Relaxed structures from a DFT study of HfCp(NMe2)3 adsorbed on Si0.5Ge0.5(100)-(2×1), with one H on each dimer atom

They can include metastable forms and reference structures, such as a clean host or a free molecule. Learned potentials proposed many of the starting structures, and made any amorphous part.

A slab (C11Ge28H47HfN3Si28), relaxed in r2SCAN+rVV10 with the first 32 atoms held:
118
Lattice="11.0667 0 0 0 11.0667 0 0 0 35" pbc="T T F"
H 3.598 0.842 5.015
H 9.121 0.841 5.006
H 4.704 1.916 5.021
H 10.257 1.954 5.036
H 0.807 3.582 5.037
H 6.372 3.599 5.017
H 1.93 4.685 5.029
H 7.483 4.721 5.046
H 9.133 6.326 5.044
H 3.584 6.371 5
H 4.724 7.489 5.036
H 10.237 7.505 5.044
H 0.831 9.102 5.049
H 6.342 9.119 5.042
H 1.928 10.234 5.017
H 7.467 10.225 5.018
Ge 2.767 0 5.959
Ge 8.3 0 5.959
Si 0 2.767 5.959
Ge 5.533 2.767 5.959
Ge 2.767 5.533 5.959
Si 8.3 5.533 5.959
Si 0 8.3 5.959
Si 5.533 8.3 5.959
Si 1.383 1.383 7.343
Ge 6.917 1.383 7.343
Si 4.15 4.15 7.343
Ge 9.683 4.15 7.343
Si 1.383 6.917 7.343
Si 6.917 6.917 7.343
Ge 4.15 9.683 7.343
Ge 9.683 9.683 7.343
Si 2.724 2.805 8.676
Si 0.051 5.511 8.703
Ge 5.53 5.537 8.718
Ge 2.753 8.276 8.743
Si 8.257 8.303 8.688
Si 5.549 11.047 8.715
Ge 0.001 0.043 8.761
Ge 8.334 2.74 8.786
Ge 4.116 1.381 9.988
Ge 9.665 6.9 9.983
Si 1.368 4.126 10.138
Si 6.931 4.167 10.051
Si 1.397 9.698 10.06
Si 9.72 1.397 10.226
Ge 4.159 6.915 10.225
Ge 6.904 9.665 10.17
Si 8.278 5.543 11.349
Ge 5.532 2.784 11.355
Ge 11.049 8.322 11.364
Si 2.773 11.048 11.363
Si 0.04 2.76 11.583
Ge 2.727 5.487 11.624
Si 5.532 8.303 11.642
Ge 8.345 11.059 11.628
Si 1.464 1.281 12.826
Ge 9.626 4.235 12.843
Si 6.987 6.837 12.835
Ge 6.834 1.446 12.906
Ge 1.28 6.983 12.93
Si 9.778 9.61 12.913
Si 4.083 9.765 12.854
Ge 4.227 4.07 12.958
Si 5.022 0.457 14.095
Ge 3.271 2.157 14.149
Si 6.07 5.081 14.112
Si 10.503 6.054 14.123
Ge 8.785 7.788 14.116
Ge 2.258 8.866 14.134
Si 0.511 10.587 14.074
Ge 7.774 3.322 14.154
H 5.434 0.084 15.477
H 3.19 5.151 15.519
H 5.739 5.517 15.5
H 10.802 5.645 15.525
H 8.359 8.149 15.549
H 0.166 11 15.469
H 2.843 2.458 15.592
H 8.184 2.971 15.595
H 2.613 8.492 15.584
H 5 8.605 15.928
H 2.043 6.32 16.174
C 2.574 5.392 16.402
H 1.822 4.59 16.496
H 3.389 10.422 16.586
H 4.743 4.019 17.016
C 5.143 8.446 17.011
H 5.442 7.404 17.153
H 5.982 9.086 17.322
N 3.385 5.533 17.588
C 3.598 10.15 17.633
H 0.701 9.003 17.725
H 0.202 6.369 17.778
N 3.938 8.753 17.767
C 4.113 4.316 17.87
H 4.427 10.795 17.962
H 3.436 3.468 18.069
H 2.718 10.402 18.223
C 0.6 6.957 18.59
C 0.859 8.344 18.566
H 4.763 4.448 18.735
Hf 3.131 7.176 18.794
H 5.872 8.362 19.765
C 1.385 8.712 19.83
C 0.971 6.464 19.866
H 1.689 9.703 20.132
H 0.897 5.436 20.19
N 4.534 6.814 20.219
H 6.626 6.931 20.492
C 5.733 7.573 20.504
C 1.445 7.552 20.635
H 3.424 5.194 20.982
H 5.167 5.066 21.226
C 4.325 5.774 21.204
H 5.688 8.043 21.499
H 1.811 7.503 21.65
H 4.219 6.185 22.221

A slab (C11Ge28H47HfN3Si28), relaxed in r2SCAN+rVV10 with the first 32 atoms held:
118
Lattice="11.0667 0 0 0 11.0667 0 0 0 35" pbc="T T F"
H 3.598 0.842 5.015
H 9.121 0.841 5.006
H 4.704 1.916 5.021
H 10.257 1.954 5.036
H 0.807 3.582 5.037
H 6.372 3.599 5.017
H 1.93 4.685 5.029
H 7.483 4.721 5.046
H 9.133 6.326 5.044
H 3.584 6.371 5
H 4.724 7.489 5.036
H 10.237 7.505 5.044
H 0.831 9.102 5.049
H 6.342 9.119 5.042
H 1.928 10.234 5.017
H 7.467 10.225 5.018
Ge 2.767 0 5.959
Ge 8.3 0 5.959
Si 0 2.767 5.959
Ge 5.533 2.767 5.959
Ge 2.767 5.533 5.959
Si 8.3 5.533 5.959
Si 0 8.3 5.959
Si 5.533 8.3 5.959
Si 1.383 1.383 7.343
Ge 6.917 1.383 7.343
Si 4.15 4.15 7.343
Ge 9.683 4.15 7.343
Si 1.383 6.917 7.343
Si 6.917 6.917 7.343
Ge 4.15 9.683 7.343
Ge 9.683 9.683 7.343
Si 2.724 2.805 8.676
Si 0.051 5.512 8.703
Ge 5.53 5.537 8.718
Ge 2.753 8.277 8.743
Si 8.257 8.303 8.688
Si 5.549 11.047 8.715
Ge 0.002 0.043 8.76
Ge 8.334 2.74 8.786
Ge 4.117 1.382 9.987
Ge 9.666 6.901 9.984
Si 1.369 4.127 10.138
Si 6.932 4.168 10.05
Si 1.398 9.699 10.06
Si 9.722 1.398 10.226
Ge 4.159 6.917 10.225
Ge 6.904 9.666 10.17
Si 8.278 5.544 11.349
Ge 5.532 2.787 11.353
Ge 11.051 8.323 11.366
Si 2.774 11.05 11.363
Si 0.041 2.761 11.582
Ge 2.728 5.489 11.624
Si 5.533 8.304 11.642
Ge 8.347 11.06 11.627
Si 1.466 1.283 12.826
Ge 9.627 4.237 12.841
Si 6.987 6.838 12.835
Ge 6.837 1.449 12.902
Ge 1.283 6.986 12.933
Si 9.78 9.612 12.913
Si 4.085 9.768 12.853
Ge 4.228 4.072 12.957
Si 5.026 0.46 14.091
Ge 3.274 2.159 14.149
Si 6.071 5.081 14.111
Si 10.503 6.054 14.122
Ge 8.786 7.79 14.116
Ge 2.26 8.87 14.136
Si 0.511 10.589 14.074
Ge 7.776 3.323 14.153
H 5.446 0.089 15.47
H 3.188 5.146 15.54
H 5.74 5.516 15.499
H 10.801 5.641 15.523
H 8.361 8.15 15.549
H 0.167 11.004 15.469
H 2.848 2.463 15.593
H 8.186 2.971 15.593
H 2.619 8.505 15.586
H 5.021 8.614 15.895
H 2.034 6.326 16.164
C 2.568 5.405 16.415
H 1.819 4.602 16.525
H 3.414 10.459 16.573
C 5.175 8.457 16.976
H 4.743 4.062 17.055
H 5.454 7.41 17.12
H 6.03 9.082 17.274
N 3.374 5.576 17.601
C 3.67 10.193 17.613
H 0.189 6.564 17.685
N 3.986 8.79 17.747
H 0.781 9.178 17.709
C 4.109 4.367 17.903
H 4.527 10.823 17.893
H 3.437 3.518 18.112
H 2.827 10.471 18.242
C 0.596 7.116 18.519
C 0.903 8.493 18.535
H 4.755 4.516 18.769
Hf 3.132 7.242 18.778
C 0.925 6.579 19.788
H 5.884 8.388 19.771
C 1.418 8.812 19.816
H 0.81 5.546 20.084
H 1.751 9.783 20.149
N 4.511 6.87 20.223
H 6.601 6.949 20.523
C 5.721 7.609 20.517
C 1.424 7.63 20.593
H 3.365 5.273 20.981
H 5.102 5.119 21.249
C 4.272 5.84 21.212
H 5.672 8.09 21.506
H 1.768 7.543 21.612
H 4.159 6.258 22.225
